{"formula": "WMoTe4", "sg": "P-3m1", "case": "Bi substituting for Te (site 3 of 4), 1 in 24", "xc": "rVV10", "remark": "doubtful", "net spin magnetic moment per cell [Bohr magnetons]": 0.341, "max. atomic spin moment m_s [Bohr magnetons]": 0.049}
{"formula": "In₂SeS", "sg": "P-6m2", "case": "arsenic atom occupying a sulfur lattice site (As(S)), 1/8 substitution", "xc": "PBE+D3", "remark": "doubtful: the moment doesn't fit the electron count, so bands are partly filled on this k-mesh", "net spin magnetic moment per cell [Bohr magnetons]": 0.554, "max. atomic spin moment m_s [Bohr magnetons]": 0.144}
{"formula": "ZrS2", "case": "Bi substituting for S in a sheet, 1 in 24", "xc": "HSE06", "remark": "doubtful", "net spin magnetic moment per cell [Bohr magnetons]": 1, "max. atomic spin moment m_s [Bohr magnetons]": 0.298}
{"formula": "InGaAl₂O₆ (indium gallium aluminum oxide)", "sg": "R3", "case": "neutral indium vacancy (V(In)), 40-atom supercell", "xc": "LDA", "net spin magnetic moment per cell [Bohr magnetons]": 3, "max. atomic spin moment m_s [Bohr magnetons]": 0.420}
{"formula": "VNiSi (vanadium nickel silicide)", "sg": "F-43m", "case": "neutral vanadium vacancy (Vac(V)), 24-atom supercell", "xc": "PBEsol", "net spin magnetic moment per cell [Bohr magnetons]": 1.664, "max. atomic spin moment m_s [Bohr magnetons]": 0.206}
{"formula": "MnTiO₃ (manganese titanium oxide)", "sg": "R3c", "case": "nickel atom occupying a manganese lattice site (Ni(Mn)), 1/8 substitution", "xc": "r2SCAN", "net spin magnetic moment per cell [Bohr magnetons]": 3.001, "max. atomic spin moment m_s [Bohr magnetons]": 4.351}
{"formula": "CsAs₄F₁₃", "sg": "I-4", "case": "sulfur atom occupying a fluorine lattice site (S(F)) (site 2 of 4), 1/26 substitution", "xc": "PBE", "net spin magnetic moment per cell [Bohr magnetons]": 1, "max. atomic spin moment m_s [Bohr magnetons]": 0.525}
{"formula": "InGa₃SeS₃", "sg": "P3m1", "case": "phosphorus atom occupying a selenium lattice site (P(Se)), 1/4 substitution", "xc": "r2SCAN+D4", "net spin magnetic moment per cell [Bohr magnetons]": 1, "max. atomic spin moment m_s [Bohr magnetons]": 0.204}
{"formula": "TiSiO4", "sg": "P2", "case": "Al substituting for Ti (site 2 of 2), 1 in 6", "xc": "r2SCAN", "net spin magnetic moment per cell [Bohr magnetons]": 1, "max. atomic spin moment m_s [Bohr magnetons]": 0.127}
{"formula": "CaGa₂As₂ (calcium gallium arsenide)", "sg": "R-3m", "case": "germanium atom occupying a gallium lattice site (Ge(Ga)), 1/14 substitution", "xc": "LDA", "remark": "doubtful", "net spin magnetic moment per cell [Bohr magnetons]": 0.141, "max. atomic spin moment m_s [Bohr magnetons]": 0.016}
{"formula": "CaMn₂Sb₂ (calcium manganese antimonide)", "sg": "P-3m1", "case": "tin atom occupying an antimony lattice site (Sn(Sb)), 1/12 substitution", "xc": "PBEsol", "remark": "doubtful", "net spin magnetic moment per cell [Bohr magnetons]": 0.131, "max. atomic spin moment m_s [Bohr magnetons]": 4.175}
{"formula": "rutile TiO₂", "case": "vanadium atom occupying a titanium lattice site, 1/8 substitution", "xc": "r2SCAN", "net spin magnetic moment per cell [Bohr magnetons]": 1, "max. atomic spin moment m_s [Bohr magnetons]": 0.795}
{"formula": "rock-salt PbTe", "case": "antimony atom occupying a lead lattice site (Sb(Pb)), x_Sb = 12.5%", "xc": "HSE06", "remark": "doubtful", "net spin magnetic moment per cell [Bohr magnetons]": 0.000, "max. atomic spin moment m_s [Bohr magnetons]": 0.000}
{"formula": "Sn2SeS3", "case": "neutral Se vacancy in a sheet, 36-atom cell", "xc": "PBEsol", "remark": "doubtful: the cell's symmetry or starting geometry may have kept it from a lower structure", "net spin magnetic moment per cell [Bohr magnetons]": 0.000, "max. atomic spin moment m_s [Bohr magnetons]": 0.000}
{"formula": "Hf2TiS6", "sg": "P-1", "case": "V substituting for Ti, 1 in 4", "xc": "HSE03", "net spin magnetic moment per cell [Bohr magnetons]": 1, "max. atomic spin moment m_s [Bohr magnetons]": 1.061}
{"formula": "Ga3AlO6", "sg": "R3", "case": "Hg substituting for Al, 1 in 4", "xc": "PBEsol", "net spin magnetic moment per cell [Bohr magnetons]": 1, "max. atomic spin moment m_s [Bohr magnetons]": 0.177}
{"formula": "InGa₃Al₂N₆ (indium gallium aluminum nitride)", "sg": "P3m1", "case": "neutral gallium vacancy (V(Ga)) (site 3 of 3), 36-atom supercell", "xc": "PBEsol", "remark": "doubtful: the moment doesn't fit the electron count, so bands are partly filled on this k-mesh", "net spin magnetic moment per cell [Bohr magnetons]": 2.839, "max. atomic spin moment m_s [Bohr magnetons]": 0.470}
{"formula": "Mg2ZnO3", "sg": "P-3m1", "case": "Cu substituting for Zn, 1 in 6", "xc": "r2SCAN+D3(BJ)-ATM", "net spin magnetic moment per cell [Bohr magnetons]": 1, "max. atomic spin moment m_s [Bohr magnetons]": 0.676}
{"formula": "MoS₂ (molybdenum sulfide)", "case": "iron atom occupying a molybdenum lattice site (Fe(Mo)) in a sheet, x_Fe = 25%", "xc": "PBE", "net spin magnetic moment per cell [Bohr magnetons]": 2, "max. atomic spin moment m_s [Bohr magnetons]": 1.953}
{"formula": "Ni6InAs", "sg": "P4/mmm", "case": "neutral In-on-As antisite, 32-atom cell", "xc": "WC", "remark": "doubtful", "net spin magnetic moment per cell [Bohr magnetons]": 0.033}
{"formula": "GaAl3N4", "sg": "P3m1", "case": "Fe substituting for Ga, 1 in 4", "xc": "PW91", "net spin magnetic moment per cell [Bohr magnetons]": 5, "max. atomic spin moment m_s [Bohr magnetons]": 3.654}
{"formula": "SnSi₂O₆", "sg": "C2", "case": "neutral tin vacancy (V(Sn)), 36-atom supercell", "xc": "PBEsol", "net spin magnetic moment per cell [Bohr magnetons]": 4, "max. atomic spin moment m_s [Bohr magnetons]": 0.668}
{"formula": "MgSeO", "sg": "R3", "case": "nitrogen atom occupying an oxygen lattice site (N(O)) (site 2 of 2), 1/8 substitution", "xc": "PBE", "net spin magnetic moment per cell [Bohr magnetons]": 0.928, "max. atomic spin moment m_s [Bohr magnetons]": 0.191}
{"formula": "GeSi₂N₄", "sg": "Pm", "case": "aluminum atom occupying a silicon lattice site (Al(Si)) (site 1 of 4), 1/8 substitution", "xc": "PBEsol", "remark": "doubtful: the moment doesn't fit the electron count, so bands are partly filled on this k-mesh", "net spin magnetic moment per cell [Bohr magnetons]": 0.702, "max. atomic spin moment m_s [Bohr magnetons]": 0.134}